Simulation summary

tetragonal PbTiO<sub>3</sub>, at 10 GPa / PBE / theoretical E<sub>g</sub> 1.59 eV
CuFeOS (P4/nmm, #129) / PBE / theoretical E<sub>g</sub> 0.00 eV
Hf2NbCr2C5 (R3m), spins alternating (10-10) planes / r2SCAN / theoretical E<sub>g</sub> 0.00 eV
In<sub>2</sub>GaAlN<sub>4</sub> (Pc, #7), -0.8% biaxial strain in the (001) plane / HSE06@PBE / theoretical E<sub>g</sub> 2.05 eV